DFT results

Q: What does a collision-limit estimate on CCSD(T)//PBE0-D3(BJ) give for the gas-phase reaction Si(nPr)(NMe2)3 → Si(NMe2)3 + nPr (remark: not checked against measurements)?
A: The log10 of an upper bound on the high-pressure rate constant in s⁻¹ at 200 °C is -19.9, the log10 of an upper bound on the high-pressure rate constant in s⁻¹ at 300 °C is -12.8 and the log10 of an upper bound on the high-pressure rate constant in s⁻¹ at 400 °C is -7.7.

Q: What does TASK give for hydrogen interstitial near the heterointerface of an amorphous SiO2 film on amorphous InGaZnO4 (1.9 Å inside a-InGaZnO4 from interface 2, coordinated by 1 O (q = +1) or 1 Zn (q = -1)) (remark: one site in one model; the glass itself may hold the carrier; the same calculation in HSE06 missed its lab check)?
A: The (+1/-1) charge transition level above the VBM of amorphous InGaZnO4 is 2.47 eV.